{"compound": "cubic SrTiO3(100)/tetragonal BiOCl(001) interface", "method": "r²SCAN+rVV10 with HSE06 band edges", "remark": "this method missed its lab check", "conduction band offset Ec(SrTiO3) − Ec(BiOCl) [eV]": 1.94}